First-principles data

Q: What does r²SCAN on HSE06 geometries give for the H-Si pair (H(i)–Si(Al)) in alpha-aluminum(III) oxide [R-3c] (charge +1, spin 1/2, about C1 symmetry, nucleus: Al with 6 O at 1.87 to 2.00 Å and 1 H at 1.91 Å, 1.91 Å from the atom with the most spin) (remark: this charge is never the stable one)?
A: The aluminum-27 nuclear quadrupole coupling eQV_zz/h is -1.23 MHz and the Voronoi spin population of the atom is 0.004 electrons.